Calculations on the point defect v_Ge[0] in LaGeI (No. 164) (24-atom cell) with rev-vdW-DF2 (remark: doubtful) yield a density of states within about 0.4 eV of the Fermi level of 0.366 states/eV per atom.
Calculations on the point defect v_Ga[0] in NbZn2Ga (No. 123) (32-atom cell) with DFT (PBEsol) yield a density of states within about 0.4 eV of the Fermi level of 0.281 states/eV per atom.
Calculations on the point defect Au_Ni in ScNi2Al3 (No. 194) (1 in 16) with r2SCAN-L yield a density of states within about 0.4 eV of the Fermi level of 0.429 states/eV per atom.
Calculations on the point defect Pt_La[0] in La2Pt4ZnGa3 (No. 115) (30-atom cell) with HISS yield a density of states within about 0.4 eV of the Fermi level of 0.448 states/eV per atom.
Calculations on LaW8C9 (No. 160) (far pair) with rSCAN yield a density of states within about 0.4 eV of the Fermi level of 0.352 states/eV per atom.
Calculations on the point defect Pd_Nb[0] (8-fold site) in Nb8Pd (No. 139) (27-atom cell) with r2SCAN meta-GGA yield a density of states within about 0.4 eV of the Fermi level of 0.935 states/eV per atom.
Calculations on a neutral Pt-on-Pd antisite in PtPdAl (Pnma) (24-atom cell) with r2SCAN meta-GGA yield a density of states within about 0.4 eV of the Fermi level of 0.323 states/eV per atom.
Calculations on the point defect Zn_i[0] in Ba2SrZn (No. 123) (32-atom cell) with DFT-LDA yield a density of states within about 0.4 eV of the Fermi level of 0.934 states/eV per atom.
With HSE06 hybrid DFT, we obtain for Bi substituting for Ru (site 1 of 2) in 9R-BaRuO3 (R-3m) (1 in 6) a density of states within about 0.4 eV of the Fermi level of 0.326 states/eV per atom.
Calculations on Hf3Cu4Si2 (No. 189) with r2SCAN meta-GGA yield a density of states within about 0.4 eV of the Fermi level of 0.313 states/eV per atom.
With optB88-vdW, we obtain for ordered Ag2Zn0.5Cd0.5AlTe4 (No. 5) a density of states within about 0.4 eV of the Fermi level of 0.519 states/eV per atom.
With r2SCAN meta-GGA, we obtain for ordered ZrIn0.5Al0.5 (No. 119) a density of states within about 0.4 eV of the Fermi level of 0.573 states/eV per atom.
With vdW-DF-C09, we obtain for the point defect Ga_Mg[0] in MgPd2Ga (No. 123) (32-atom cell) a density of states within about 0.4 eV of the Fermi level of 0.398 states/eV per atom.
Calculations on Co2WGe2 (No. 69) with r2SCAN+rVV10 yield a density of states within about 0.4 eV of the Fermi level of 0.734 states/eV per atom.
With HSE06 hybrid DFT, we obtain for the point defect W_Al[0] (next to 6 Al and 6 Ti) in Ti3WAl2C2 (No. 156) (32-atom cell) a density of states within about 0.4 eV of the Fermi level of 0.333 states/eV per atom.
With r2SCAN+SOC, we obtain for Hf substituting for Y in CaYIn6 (P4/mmm) (1 in 4) a density of states within about 0.4 eV of the Fermi level of 0.432 states/eV per atom.